Computed values

formula	symmetry	system	functional	result
ZrTiV3Co	R3m	-	DFT (PBEsol)	ΔE_f -0.16 eV atom⁻¹
orthorhombic Zn4Cd4Se7Te	Pmm2	sheared by +3% between the [001] and [100] axes	hybrid DFT (HSE06)	calculated band gap 1.59 eV
triclinic Pt3Co3ReMn2V3	P-1	-	DFT-LDA	electronic density of states near the Fermi level (within about 0.4 eV) 0.864 states/eV per atom; spin polarization around the Fermi energy -1.76 %; maximum spin magnetic moment on a single atom 1.895 Bohr magnetons
cubic BiInRb2Cl6	Fm-3m	-	evGW0@r²SCAN	calculated lowest direct bandgap 2.526 eV; optical transition energy (median) 6.560 eV